ScSeS [C2/m] by r²SCAN -> density 4.01 g/cm³, energy above competing phases 128 meV/atom, cohesive energy 4.81 eV/atom
FeThO3 [Pnma] by r²SCAN+U -> density 8.81 g/cm³, energy above competing phases 103 meV/atom
KCa2Ta3O10 [P-1], spin-unpolarized by r²SCAN -> density 6.16 g/cm³, cohesive energy 6.77 eV/atom
LiCu7Mo3O16(ClO4) [Pm] by HSE -> density 4.21 g/cm³, energy above competing phases 75 meV/atom
Ag2AlBO4 [I-4] by r²SCAN -> density 6.07 g/cm³, energy above competing phases 71 meV/atom, cohesive energy 5.22 eV/atom
CsNi10Ge6 [P4/mmm] by r²SCAN -> density 6.24 g/cm³, energy above competing phases 157 meV/atom, cohesive energy 4.26 eV/atom, states at Fermi level 0.58 per eV per atom
NdCu4P2 [R-3m] by r²SCAN -> density 7.35 g/cm³, energy above competing phases 32 meV/atom, states at Fermi level 0.18 per eV per atom
GdAg8Hg15ZnB7Se32 [P-4] by r²SCAN+rVV10 -> density 7.23 g/cm³, energy above competing phases 70 meV/atom, cohesive energy 2.94 eV/atom
CuHf3S6 [P31m] by GGA-PBEsol -> density 6.66 g/cm³, energy above competing phases 27 meV/atom, states at Fermi level 0.33 per eV per atom
KAlW2O8 [P-3m1] by r²SCAN -> density 4.96 g/cm³, energy above competing phases 11 meV/atom, cohesive energy 6.15 eV/atom
BaB2S [P4/mmm] by r²SCAN -> density 4.12 g/cm³, energy above competing phases 37 meV/atom, cohesive energy 5.56 eV/atom
LaCu2In [Fm-3m] by GGA-PBEsol -> density 8.14 g/cm³, states at Fermi level 0.38 per eV per atom
Nb3O4N2 [P42/n] by r²SCAN -> density 5.76 g/cm³, energy above competing phases 97 meV/atom, cohesive energy 6.64 eV/atom
Er6PtBr10 [P-1] by r²SCAN+rVV10 -> density 6.47 g/cm³, energy above competing phases -12 meV/atom
PbTiI6 [P-3m1] by r²SCAN -> density 4.27 g/cm³, energy above competing phases 8 meV/atom, cohesive energy 2.71 eV/atom
LaNi2H6 [P6/mmm] by r²SCAN -> density 5.79 g/cm³, energy above competing phases -91 meV/atom, cohesive energy 3.49 eV/atom, states at Fermi level 0.09 per eV per atom
Zr3Ta2Ga3C [P63/mcm] by r²SCAN -> density 9.39 g/cm³, energy above competing phases 59 meV/atom, cohesive energy 6.11 eV/atom, states at Fermi level 0.58 per eV per atom
Dy2Sn2O7 [Fd-3m] by r²SCAN -> density 8.00 g/cm³, energy above competing phases -71 meV/atom
Ti3CoNi2Pt6 [P4/mmm] by r²SCAN -> density 14.80 g/cm³, energy above competing phases -1 meV/atom, cohesive energy 5.98 eV/atom, states at Fermi level 0.15 per eV per atom
ThTcCoSi2 [I-4m2] by r²SCAN -> density 8.87 g/cm³, energy above competing phases 2 meV/atom, cohesive energy 5.97 eV/atom, states at Fermi level 0.68 per eV per atom
Sc7Ta8N16 [P-3m1] by r²SCAN -> density 9.68 g/cm³, energy above competing phases 36 meV/atom, cohesive energy 7.20 eV/atom, states at Fermi level 0.23 per eV per atom
In2SCl4 [P-1] by r²SCAN+rVV10 -> density 3.76 g/cm³, energy above competing phases 8 meV/atom, cohesive energy 3.24 eV/atom
K2Sr14Ge3Te9 [R3] by r²SCAN+rVV10 -> density 4.61 g/cm³, energy above competing phases 43 meV/atom, cohesive energy 3.75 eV/atom
ScTiN [F-43m] by r²SCAN -> density 4.16 g/cm³, energy above competing phases 97 meV/atom, cohesive energy 5.87 eV/atom, states at Fermi level 0.37 per eV per atom